Relaxed structures from a DFT study of interstitial H near the interface of amorphous HfO2 on monolayer WS2

They can include metastable forms and reference structures, such as a clean host or a free molecule. Learned potentials proposed many of the starting structures, and made any amorphous part.

A periodic cell (H17Hf92O192S64W32, charge -1), relaxed in HSE06+D3(BJ):
397
Lattice="12.6809 10.9819 0 -12.6808 10.9819 0 0 0 19.6542" pbc="T T T"
S 1.31 1.333 1.539
S -3.444 4.072 1.521
S -0.268 4.072 1.529
S -5.049 6.83 1.517
S -1.86 6.816 1.506
S 1.311 6.82 1.526
S 7.632 6.821 1.512
S -9.782 9.583 1.537
S -3.454 9.589 1.544
S -0.268 9.58 1.509
S 2.894 9.581 1.53
S 6.043 9.574 1.539
S 9.227 9.58 1.529
S -8.22 12.318 1.547
S -5.05 12.315 1.529
S 1.302 12.315 1.54
S 4.456 12.319 1.536
S 7.628 12.316 1.511
S 10.824 12.322 1.537
S -3.444 15.049 1.53
S -6.637 15.057 1.529
S -0.272 15.051 1.533
S 6.042 15.061 1.524
S -1.859 17.793 1.503
S 1.312 17.804 1.527
S -0.261 20.56 1.502
S 2.881 4.072 1.559
S 4.451 6.832 1.552
S -6.634 9.579 1.556
S -1.86 12.321 1.552
S 2.879 15.057 1.556
S 4.454 17.821 1.556
W -1.848 19.629 3.042
W -0.275 0.407 3.078
W -1.861 3.175 3.082
W 1.299 3.157 3.104
W -6.626 5.911 3.077
W -3.458 5.912 3.056
W -0.277 5.907 3.071
W 2.884 5.908 3.097
W 6.054 5.911 3.076
W -1.85 8.649 3.053
W 7.631 8.647 3.064
W -8.211 8.661 3.103
W -5.048 8.65 3.079
W 1.306 8.652 3.069
W 4.468 8.66 3.093
W -9.8 11.403 3.103
W -6.631 11.405 3.097
W -3.463 11.411 3.084
W -0.277 11.391 3.088
W 2.88 11.402 3.095
W 6.05 11.404 3.08
W 9.215 11.409 3.063
W -8.21 14.145 3.099
W -5.043 14.15 3.072
W 1.3 14.139 3.104
W 4.471 14.146 3.091
W 7.637 14.148 3.06
W -1.861 14.156 3.093
W -3.458 16.893 3.057
W -0.277 16.89 3.071
W 2.885 16.891 3.096
W 1.307 19.636 3.071
S 1.283 1.32 4.644
S -3.461 4.089 4.616
S -0.284 4.094 4.637
S -5.034 6.822 4.62
S -1.877 6.821 4.6
S 1.3 6.828 4.633
S 4.479 6.825 4.638
S 7.646 6.827 4.616
S -3.443 9.547 4.592
S -0.273 9.548 4.61
S 9.236 9.546 4.57
S -9.804 9.565 4.646
S 2.879 9.564 4.638
S 6.064 9.571 4.637
S -5.046 12.329 4.637
S -1.879 12.315 4.635
S 1.289 12.302 4.644
S 4.472 12.315 4.642
S 7.635 12.324 4.619
S 10.797 12.311 4.614
S -6.616 15.07 4.631
S -3.46 15.076 4.625
S -0.28 15.079 4.64
S 6.067 15.064 4.624
S -1.876 17.808 4.598
S 1.3 17.81 4.633
S 4.48 17.803 4.642
S -0.278 20.533 4.605
S 2.891 4.08 4.655
S -6.618 9.57 4.652
S -8.213 12.318 4.654
S 2.895 15.061 4.651
H -3.645 10.1 6.713
H 8.965 10.073 6.668
H -1.461 7.428 7.023
H -1.447 18.455 7.027
H -3.778 3.445 7.133
O 2.45 13.01 7.233
H -3.676 14.388 7.168
O -0.813 10.655 7.283
O 11.883 10.66 7.302
O 9.106 10.756 7.325
O -10.252 12.982 7.262
O -0.661 2.567 7.36
O -0.574 7.519 7.378
O -3.554 10.786 7.378
O -0.644 13.554 7.352
H 6.271 16.444 7.431
O -0.563 18.522 7.395
O -5.98 6.323 7.543
Hf 10.686 12.163 7.495
H -6.398 16.403 7.472
O 1.565 4.749 7.638
O 6.718 6.283 7.567
O 3.596 6.62 7.633
Hf -1.977 12.176 7.581
O 1.581 15.754 7.628
O 3.624 17.617 7.658
O 4.273 9.794 7.815
O -7.372 14.867 7.818
O 5.293 14.881 7.793
O -8.39 9.802 7.859
O -3.745 13.796 7.93
O 8.85 13.842 7.901
O -10.787 9.781 7.984
O 1.877 9.775 7.97
O 5.127 12.086 8.247
Hf 3.567 4.73 8.297
O -1.709 5.029 8.323
Hf 3.062 11.498 8.323
O -7.533 12.08 8.3
Hf 3.577 15.735 8.31
O -1.694 15.992 8.342
Hf 1.002 2.833 8.39
Hf -0.055 9.286 8.43
Hf -9.618 11.499 8.379
Hf 1.024 13.848 8.352
O -5.137 8.976 8.526
O 7.533 8.977 8.49
Hf -0.029 20.283 8.468
Hf 0.081 5.817 8.582
Hf 3.228 8.219 8.638
Hf 0.084 16.815 8.576
Hf -9.441 8.231 8.666
Hf -6.121 13.575 8.696
Hf 6.55 13.597 8.675
Hf 5.947 10.223 8.825
Hf -6.721 10.214 8.884
O 1.27 7.517 9.069
O 1.291 18.487 9.075
O 7.431 11.673 9.233
Hf -5.508 7.019 9.281
Hf 7.187 7.048 9.273
O -5.203 11.665 9.283
O 1.024 12.112 9.318
O 1.016 1.132 9.401
O -3.585 6.471 9.436
O -1.991 8.858 9.433
Hf -3.606 10.06 9.444
Hf 9.061 10.067 9.401
O 10.325 11.748 9.367
O -3.583 17.431 9.447
O -1.989 19.864 9.436
O -2.234 11.704 9.474
O 2.945 3.229 9.593
Hf -3.104 4.446 9.591
O -7.396 8.078 9.599
O 5.274 8.068 9.563
O 2.936 14.216 9.603
O -5.202 15.375 9.588
Hf -3.08 15.406 9.623
O 7.427 15.457 9.566
O 0.516 4.258 9.904
O 0.544 15.251 9.905
O 3.713 5.553 10.172
O 3.719 16.537 10.2
O 3.14 11.16 10.327
O 0.44 9.706 10.38
O -9.537 11.147 10.362
O -0.502 17.532 10.449
O 0.516 20.647 10.401
O -0.5 6.548 10.465
O 5.877 13.556 10.525
O -1.646 3.227 10.571
O -6.743 13.534 10.562
O -1.596 14.189 10.61
O 3.046 8.289 10.762
O 5.748 10.545 10.755
O -6.888 10.553 10.817
O 3.055 19.269 10.79
O -4.23 8.553 10.896
O 8.456 8.557 10.874
Hf -2.472 7.362 10.965
O 8.423 13.663 10.987
Hf -2.468 18.36 10.956
O -6.196 6.246 11.139
O 6.491 6.232 11.099
O -4.147 13.632 11.065
Hf 0.872 7.933 11.193
Hf 1.16 11.516 11.207
Hf 0.902 18.881 11.217
Hf -8.069 6.997 11.344
Hf 4.611 6.978 11.303
O -3.824 10.941 11.349
O 8.774 10.956 11.297
Hf -11.615 11.518 11.329
Hf 10.185 12.577 11.252
O -2.446 5.36 11.382
Hf 6.994 12.054 11.44
Hf -2.397 12.562 11.353
O -2.429 16.345 11.394
Hf 2.968 3.988 11.484
Hf -5.608 12.053 11.478
Hf 2.947 14.995 11.478
Hf -5.822 15.153 11.59
Hf 6.834 15.154 11.573
Hf -0.495 15.669 11.646
Hf -0.505 4.662 11.658
Hf -8.663 10.228 11.894
Hf 4.024 10.195 11.866
O 11.761 11.516 11.856
O 1.517 5.404 11.974
O 1.509 16.448 11.974
O 1.863 2.325 12.065
O -1.038 8.261 12.15
O 1.799 13.295 12.116
O -1.014 19.234 12.131
O -0.644 11.76 12.217
O 4.913 4.263 12.316
O 4.879 15.233 12.323
O -7.49 8.618 12.543
O 5.203 8.607 12.496
O 2.076 10.253 12.507
O -10.584 10.296 12.589
Hf -4.401 9.312 12.802
Hf 8.324 9.359 12.784
O -3.388 7.41 13.026
O 1.528 7.876 13.041
O -8.064 11.666 13.036
O 4.618 11.662 12.975
O -3.373 18.426 13.018
O -4.491 4.697 13.055
O -5.805 13.44 13.087
O 6.864 13.434 13.057
O -4.469 15.689 13.065
O 1.554 18.899 13.078
O 3.779 6.54 13.155
O -5.519 10.89 13.236
O 7.136 10.891 13.201
O 3.782 17.514 13.19
O -2.854 12.696 13.336
O 9.858 12.768 13.262
H 0.461 1.015 13.357
O -0.349 3.55 13.373
O -0.355 14.597 13.386
O -2.701 9.836 13.547
O 10.02 9.9 13.502
O -0.478 6.137 13.644
O 2.819 4.016 13.703
O 2.772 15.039 13.698
O -0.455 17.174 13.714
Hf 1.813 6.05 13.995
Hf 11.338 11.481 14.024
Hf 1.784 17.086 14.022
Hf -1.6 7.939 14.082
Hf -1.592 19.008 14.059
Hf 1.388 2.498 14.166
O -6.638 5.967 14.246
O 6.054 5.974 14.225
Hf -1.479 11.348 14.157
Hf 1.333 13.599 14.159
Hf 5.046 7.754 14.339
Hf -4.117 14.031 14.312
Hf 8.569 14.021 14.283
Hf -4.601 6.298 14.422
Hf -7.637 7.758 14.384
O -5.48 8.329 14.424
O 7.206 8.347 14.406
Hf 1.628 9.445 14.392
Hf -4.589 17.308 14.419
Hf 4.666 4.478 14.466
Hf -6.759 11.899 14.493
Hf 5.914 11.911 14.453
Hf 4.636 15.487 14.461
Hf 1.646 20.469 14.468
O -0.377 20.655 14.523
O -0.406 9.589 14.563
O 1.729 11.531 14.681
O 3.586 9.119 14.837
O -9.101 9.064 14.933
O -10.706 11.495 14.904
O -2.654 6.176 15.148
O 4.79 13.51 15.143
Hf -1.069 4.775 15.169
O -7.86 13.504 15.192
Hf -1.093 15.799 15.222
O -2.644 17.198 15.163
O 0.976 4.571 15.337
O -0.124 1.779 15.45
O 1.407 7.534 15.379
O -0.218 12.749 15.362
O 0.958 15.555 15.359
O 1.331 18.541 15.427
O -2.45 3.276 15.458
O -4.819 4.548 15.539
O 3.473 5.835 15.494
O 7.544 12.803 15.532
O -2.465 14.279 15.485
O -4.822 15.554 15.54
O 3.443 16.833 15.518
O -5.126 12.802 15.568
O -6.959 10.321 15.71
O 5.709 10.34 15.673
O -2.471 11.529 15.833
O 10.327 11.542 15.752
O -2.713 8.714 15.899
O 10.017 8.724 15.854
O 2.285 13.585 16.123
O 2.33 2.621 16.191
O -0.665 6.574 16.395
O -7.394 7.818 16.418
O 5.264 7.836 16.37
O -4.796 6.953 16.505
O 7.879 6.978 16.497
O -0.669 17.471 16.548
Hf -5.583 8.916 16.614
Hf 7.09 8.936 16.579
O 1.675 9.676 16.645
O -7.352 15.516 16.637
O 5.31 15.5 16.621
Hf 1.311 11.709 16.723
Hf 3.919 9.523 16.849
O -11.005 9.666 16.761
Hf -11.326 11.72 16.844
Hf -8.759 9.518 16.923
Hf -1.405 2.107 17.05
Hf -2.475 7.114 17.122
O 8.122 10.56 17.078
Hf -1.427 13.069 17.055
Hf 4.256 13.446 17.11
Hf -2.474 18.135 17.132
O -0.819 4.109 17.165
Hf 0.86 7.734 17.243
O -4.571 10.539 17.192
Hf -8.415 13.469 17.159
O -0.821 15.041 17.197
Hf 1.263 4.008 17.311
Hf -5.454 5.085 17.344
Hf 10.317 10.232 17.281
O 3.36 11.526 17.316
Hf 1.25 14.967 17.32
Hf 0.857 18.704 17.307
Hf -2.393 10.185 17.367
O -0.582 11.109 17.426
Hf -5.441 16.086 17.351
Hf 3.841 6.007 17.465
O 12.108 11.155 17.503
O -9.289 11.53 17.454
Hf -4.895 12.562 17.533
Hf 7.771 12.558 17.494
Hf 3.83 16.964 17.486
O 3.099 7.933 17.821
O 1.661 5.948 17.868
O 5.826 12.551 17.926
O 1.678 16.893 17.904
O 3.111 18.884 17.865
O -1.032 19.475 17.937
O -1.036 8.452 17.955
O -6.827 12.581 17.968
O 0.591 13.186 18.032
O 0.591 2.272 18.09
O 3.296 4.045 18.1
O 5.68 9.504 18.143
O 3.281 14.967 18.077
O 9.007 8.583 18.24
O -6.986 9.47 18.189
O -2.903 12.265 18.219
O 9.753 12.276 18.154
O 7.833 14.432 18.16
O -4.81 14.45 18.157
O -3.483 5.667 18.253
O -3.668 8.522 18.281
O -3.481 16.685 18.26
O 5.708 6.133 18.54
H -6.803 10.353 18.533
H 5.841 10.402 18.462
H -3.112 4.871 18.639
O -6.981 6.082 18.559
H -3.103 15.889 18.639
H 5.873 6.936 19.038
H -6.816 6.884 19.06
H -3.764 8.394 19.224
H 8.925 8.527 19.193
